At the HISS level, one added water molecule (whole or as two hydroxyls) in amorphous In-Ga-Zn oxide (In:Ga:Zn = 1:2:1) (remark: a learned potential made the glass; not checked against measurements, and a related check on crystals missed) shows a standard deviation over sites beside voids of the energy as two hydroxyls less that as the whole molecule of 0.34 eV. At the HSE06 (relaxed in HSE06) level, one added water molecule (whole or as two hydroxyls) in amorphous In-Zn oxide (In:Zn = 1:5) (remark: a learned potential made the glass; not checked against measurements, and a related check on crystals missed) shows a standard deviation over sites beside voids of the energy as two hydroxyls less that as the whole molecule of 0.13 eV. According to HISS, one added water molecule (whole or as two hydroxyls) in amorphous In-Ga-Zn oxide (In:Ga:Zn = 5:1:6) (remark: a learned potential made the glass; not checked against measurements, and a related check on crystals missed) has a standard deviation over sites beside voids of the energy as two hydroxyls less that as the whole molecule of 0.44 eV. According to r2SCAN, one added water molecule (whole or as two hydroxyls) in amorphous In-Zn oxide (In:Zn = 1:3) (remark: a learned potential made the glass; not checked against measurements, and a related check on crystals missed; the sites that gave a value needn't be typical) has a standard deviation over sites beside voids of the energy as two hydroxyls less that as the whole molecule of 0.23 eV.